Simulation summary

compound & symmetry & theory & calculated VBM–CBM gap [eV] \\
\hline
WZnO4 & P2/c, no. 13 & HSE & 4.41 \\